the gas-phase dissociative electron attachment e⁻ + MoF5(NH2) → MoF4(NH2)⁻ + F by r²SCAN-D4//ωB97X-D3(BJ) (remark: not checked against measurements) → thermochemical threshold energy at 0 K 1.47 eV